1. SrF2 (strontium fluoride) (space group P-62m): DFT (r2SCAN) effective hole mass parallel to the ab plane 7.2 m_0, mh* (∥ c) 3.8 m_0
2. Hf-Ag-Zn compound HfAgZn (space group P-6m2): DFT (r2SCAN) plasma frequency ωp 5.15 eV, root-mean-square Fermi velocity 5.75 ×10⁵ m/s, product of resistivity and mean free path 11.2 ×10⁻¹⁶ Ω m², minimum plasma energy ħω_p 3.62 eV, maximum plasma frequency 7.32 eV, ρ × λ (best axis) 5.83 ×10⁻¹⁶ Ω m²
3. Ba2CrO4 (barium chromium oxide) (space group P2_1/c): r2SCAN+U elastic tensor component C46 -3.8 GPa
4. La-Ga-Sn compound LaGaSn (space group Cc), 119Sn Mössbauer parameters: DFT (r2SCAN) chemical isomer shift of tin relative to SnO2 or CaSnO3 1.79 mm/s, QS(Sn) 0.87 mm/s, electric field gradient Vzz at Sn -10.3 ×10²¹ V/m², Sn quadrupolar asymmetry parameter ηQ 0.36
5. ZrWB2 (zirconium tungsten boride) (space group Amm2): DFT (r2SCAN) plasma frequency ωp 3.30 eV, root-mean-square Fermi velocity 5.15 ×10⁵ m/s, product of resistivity and mean free path 24.8 ×10⁻¹⁶ Ω m², minimum plasma energy ħω_p 2.87 eV, maximum plasma frequency 3.80 eV, ρ × λ (best axis) 19.4 ×10⁻¹⁶ Ω m²
6. SrTm2O4 (strontium thulium oxide) (space group Pnma): DFT (r2SCAN) electron m* (∥ b) 0.48 m_0, conduction-band effective mass along c 0.80 m_0, electron mass parallel to the a-axis 1.2 m_0
7. C20H20I2N8 (space group P-1): hybrid DFT (HSE06) theoretical Eg^dir 3.58 eV, theoretical fundamental gap including spin–orbit effects 3.51 eV, theoretical spin-orbit-corrected direct band-gap energy 3.57 eV
8. CaCuGeO4·H2O (space group P2_1/c): DFT (r2SCAN) elastic tensor component C11 129 GPa, elastic tensor component C12 51.9 GPa, elastic tensor component C13 54.3 GPa, elastic tensor component C22 132 GPa, elastic tensor component C23 62.0 GPa, elastic tensor component C33 176 GPa
9. Ba2Pt3AuGe4 (barium platinum gold germanide) (space group P-4m2): DFT (r2SCAN) lightness in the CIE L*a*b* color space 81, a* 0.00, b* 10, C*ab 10
10. Co-Pt compound CoPt8 (space group I4/mmm): DFT (r2SCAN) volume magnetization μ0M 0.37 T, spin polarization at EF -16 %
11. Li3CmS3 (space group R-3): r2SCAN shifted to the HSE06 gap direct-transition absorption onset at α = 1 × 10⁴ cm⁻¹ 4.23 eV, theoretical blueshift of the absorption onset from the bandgap 0.29 eV, direct-transition absorption onset at α = 10 × 10⁴ cm⁻¹ 4.32 eV, absorption coefficient at 589 nm from direct transitions 0.00 per μm, η_max of an ideal 0.5 μm thick solar cell (direct transitions only) 0.0 %
12. MgBeSi2As4 (space group I-4): DFT (r2SCAN) effective mass of electrons in the (001) plane 0.32 m_0, conduction-band effective mass along c 0.72 m_0
13. Li2BaGeSeS3 (space group Cm): DFT (r2SCAN) Ge–S nearest-neighbor distance 2.22 angstrom, Ge–Se nearest-neighbor distance 2.35 angstrom, Li–S nearest-neighbor distance 2.49 angstrom, Ba–S nearest-neighbor distance 3.21 angstrom
14. Cs2CdP2O7 (space group Pnma): DFT (r2SCAN) band gap pressure coefficient 112 meV/GPa, theoretical band-gap deformation potential dE_g/d ln V -3.40 eV, theoretical aV (lowest direct gap) -3.40 eV, modulus of hydrostatic compression 30.2 GPa
15. Rb2TlZrOF5 (space group I4mm): DFT (r2SCAN) effective mass of electrons 1.80 m_0
16. Ba-Au-Al compound Ba2Au5Al5 (space group Amm2): DFT (r2SCAN) g(EF) 0.31 per eV per atom
17. CaNi2Si3 (calcium nickel silicide) (space group C2/m): DFT (r2SCAN) unscreened free-electron (Drude) plasma energy 3.89 eV, minimum unscreened plasma energy over polarizations 2.12 eV, lowest plasmon excitation energy 17.27 eV, αs (opaque sample) 43 %, VLT (10 nm film) 27 %, width of the photon-energy range with hyperbolic dispersion 0.00 eV
18. TlBr4 (thallium bromide) (space group C2/m): r2SCAN+rVV10 nearest-neighbour Br–Br distance 2.29 angstrom, Tl–Br nearest-neighbor distance 2.76 angstrom
19. Rb2CaCd2Te4 (rubidium calcium cadmium telluride) (space group C2/m): r2SCAN+rVV10 mean Bader basin volume V_Bader of Rb 30.1 Å³, mean Bader basin volume V_Bader of Ca 15.0 Å³, mean Bader basin volume V_Bader of Cd 22.8 Å³, mean Bader basin volume V_Bader of Te 49.6 Å³
20. RbTlCaCl4 (rubidium thallium calcium chloride) (space group I4mm): r2SCAN shifted to the HSE06 gap+SOC ordinary index no at 589 nm (E ⊥ c) 1.75, n (E ∥ c, λ = 589 nm) 1.79
21. Na2AgPdF6 (sodium silver palladium fluoride) (space group P1): DFT (r2SCAN) electric field gradient Vzz at Ag -5.25 ×10²¹ V/m², Ag quadrupolar asymmetry parameter ηQ 0.14
22. Y5Bi4S (yttrium bismuth sulfide) (space group I4/m): r2SCAN+rVV10 small-sphere absorption in water over the 400–700 nm range 12 μm²/μm³, small-sphere absorption in water over the 700–1350 nm range 4.7 μm²/μm³
23. C10H8Cl2N2S2Sn (space group C2/c), 119Sn Mössbauer parameters: r2SCAN+rVV10 chemical isomer shift of tin relative to SnO2 or CaSnO3 0.88 mm/s, QS(Sn) 0.69 mm/s, electric field gradient Vzz at Sn -8.36 ×10²¹ V/m², Sn quadrupolar asymmetry parameter ηQ 0.07
24. CaAu4Sb (space group F-43m): DFT (r2SCAN) nearest-neighbour Au–Au distance 2.80 angstrom, Au–Sb nearest-neighbor distance 3.29 angstrom, Ca–Au nearest-neighbor distance 3.29 angstrom